{"formula": "LiIrF4", "sg": "P21212", "xc": "r²SCAN+U", "atomic volume [Å³ per atom]": 11}
{"formula": "KAlTe2", "sg": "P212121", "xc": "HSEsol", "atomic volume [Å³ per atom]": 35}
{"formula": "Bi2VO5", "sg": "Imm2", "xc": "r²SCAN+U", "atomic volume [Å³ per atom]": 14}
{"formula": "MnTiF6 (manganese(II) hexafluorotitanate)", "sg": "R-3", "xc": "DFT (PBE)", "atomic volume [Å³ per atom]": 16}
{"formula": "YScSe3", "sg": "Pnma", "xc": "r²SCAN+rVV10", "atomic volume [Å³ per atom]": 24}
{"formula": "NaBr3 (sodium tribromide)", "sg": "C2/m", "xc": "r2SCAN meta-GGA", "atomic volume [Å³ per atom]": 33}
{"formula": "YBiTeI", "sg": "R-3m", "xc": "r²SCAN+rVV10", "atomic volume [Å³ per atom]": 38}
{"formula": "Co2TiTa2Te4", "sg": "P-3m1", "xc": "r²SCAN+rVV10", "atomic volume [Å³ per atom]": 24}
{"formula": "Hf4Nb5B2C8", "sg": "R-3m", "xc": "r2SCAN meta-GGA", "atomic volume [Å³ per atom]": 11}
{"formula": "Cs3TiS4", "sg": "Pmm2", "xc": "r²SCAN+rVV10", "atomic volume [Å³ per atom]": 33}
{"formula": "LuPtAl", "sg": "Pnma", "xc": "DFT (PBE)", "atomic volume [Å³ per atom]": 19}
{"formula": "AgCrZrSe4", "sg": "Imma", "xc": "r2SCAN meta-GGA", "atomic volume [Å³ per atom]": 24}